Calculations on a surface Al atom (bonded to 9 Al, and to Cl of the adsorbate; 0.1 Å above the adsorbate-free surface's top heavy atom) beside reacted Si2Cl6 (split into Cl5Si2 (on Al) and Cl (on Al)) on bare Al(111) (coverage 0.91 per nm²) with r²SCAN on r²SCAN+rVV10 geometries (remark: other products may be lower) yield a Bader charge of Al (ground state) of 0.33 e and a Bader charge of Al (with the core hole, counting its charge) of -0.98 e.
With r²SCAN, we obtain for Ca on Al's site next to N on O's site in alpha-Al2O3 in R-3c (charge 0) a Bader charge of Al (one atom 4.6 Å from the defect's centre) of 2.50 e.
Calculations on an Al atom (bonded to 1 O at 1.84 Å and 8 Ti at 2.67 to 3.21 Å; bonded to the added O; 4.1 Å into the electrode from the electrode's outer plane) at interstitial O (4.0 Å into the electrode from the electrode's outer plane) in a stack of amorphous HfO2 capacitor with Ti3AlC(001) electrodes with r²SCAN (remark: one small model of the interface; the stack's own moments are left out) yield a Bader charge of Al (ground state) of -0.48 e.
Calculations on an Al atom (in C2H6Al; bonded to 2 C, and to 2 O of the surface) of the adsorbed product of the step O-H* + AlMe3 → O-AlMe2* + CH4 on hydroxylated (001) surface of anatase TiO2 with 4.7 terminal OH groups per nm² (surface coverage 0.78 nm⁻²) with r²SCAN on r²SCAN+rVV10 geometries (remark: the real surface's full reconstruction is left out; the product may have lower forms) yield a Bader charge of Al (ground state) of 2.36 e, a Bader charge of Al (with the core hole, counting its charge) of 2.57 e and an adsorbate's gain of Bader electrons with the core hole (which overstates the charge transfer) of 0.26.
With r²SCAN, we obtain for interstitial Al in amorphous GeSe2 (charge state +1, averaged over cells) (remark: a learned potential made the glass; charge or spin leaves the guest in some cells) a Bader charge of Al (at the transition state of migration) of 2.16 e, a net spin moment (at the transition state of migration) of 0.0 μB, a distance from Al to its nearest atom (at the transition state of migration) of 2.33 Å and a strain energy of the glass (at the transition state of migration) of 3.55 eV.
Calculations on an Al atom (in C4H10AlO; bonded to O and C, and to 2 W of the surface) of the adsorbed product of the step AlMe2(OiPr) → AlMe(OiPr)* + Me* on bare W(110) surface (surface coverage 0.88 nm⁻²) with r²SCAN on r²SCAN+rVV10 geometries (remark: the product may have lower forms) yield a Bader charge of Al (ground state) of 1.78 e, a Bader charge of Al (with the core hole, counting its charge) of 0.96 e and an adsorbate's gain of Bader electrons with the core hole (which overstates the charge transfer) of 1.65.
Calculations on Al migration by the vacancy mechanism in HfC in Fm-3m (on Hf's site, paired with a vacancy of Hf) with r²SCAN yield a Bader charge of Al (in the lowest state) of 2.43 e, a magnetic moment of Al (in the lowest state) of 0 μB, a relaxation volume (in the lowest state) of -2.4 Å³ and a shortest Al-C distance (in the lowest state) of 2.06 Å.
With r²SCAN, we obtain for an aluminum dopant on a hafnium site complexed with a strontium dopant on a hafnium site in baddeleyite-type hafnium dioxide (charge -3, atom: Al with 6 O at 1.80 to 2.22 Å, part of the defect) a Bader charge of Al (ground state) of 2.51 e.
With r²SCAN, we obtain for cleavage through a sheet of Al on Ni sites in the (110) plane of NiAl in Pm-3m (2.16 Al per nm² or 1 per 4 primitive cells of the plane, neutral cell, cut between atomic planes 2.02 Å apart, with Ni and Al outermost on both sides, with Al on the relaxed surface after cleaving) a Bader charge of Al of 0.44 e, a shortest Al-Ni distance of 2.612 Å and a height of Al above the outermost host atom of 0.25 Å.
With r²SCAN, we obtain for O on As's site next to interstitial H in zinc-blende AlAs in F-43m (charge +2) a Bader charge of Al (mean over 2 atoms 2.1 Å from the defect's centre) of 2.09 e, a Bader charge of Al (one atom 3.2 Å from the defect's centre) of 1.89 e, a Bader charge of As (mean over 2 atoms 3.2 Å from the defect's centre) of -1.99 e, a Bader charge of As (one atom 3.4 Å from the defect's centre) of -1.99 e, a Bader charge of Al (one atom 3.8 Å from the defect's centre) of 2.00 e and a Bader charge of As (mean over 2 atoms 3.9 Å from the defect's centre) of -1.96 e.